compound; symmetry; system; theory; remark; result
La2FeZnC; P4/mmm; Ni substituting for Zn, 1 in 6; r2SCAN; doubtful: the cells may be in different spin or electronic states, so their differences needn't come from the stated change; density of states N(E) averaged over approximately EF ± 0.4 eV 0.683 states/eV per atom
Au5Ag2In6Sb2; P1; Ge substituting for In (site 4 of 6), 1 in 12; WC; -; density of states N(E) averaged over approximately EF ± 0.4 eV 0.327 states/eV per atom
Zn7S4Te3; R3m, #160; -; HISS; -; "calculated widest band gap in the vicinity of the Fermi level 1.499 eV; calculated energy separation between the highest filled and lowest empty states 1.499 eV"
AgBi2O3F; P21/m, #11; (010)-oriented surface, slab thickness = 3.5 Å; r2SCAN; -; electron affinity (EA) 2.34 eV
Zn8CdSe9; P1, #1; dopants on mutually distant sites; SCAN+rVV10; doubtful: it includes the strain energy of another functional's geometry; E_int of the pair (< 0 for attraction) -0.008 eV
GaTaO4; Pnc2, #30; point defect Va(Ta)⁰, 24-atom host supercell, chemical potentials taken from the elemental phases; PBEsol; -; E_form 17.73 eV
CrPd2Au; P4/mmm, #123; point defect Li(Au), 1 in every 8 substituted; PET-OMat-S (machine-learned potential); -; ΔE_sub -0.18 eV
LiTlHgTe2; C2/m; -; PBEsol; -; mean atomic volume 29.7 Å3/atom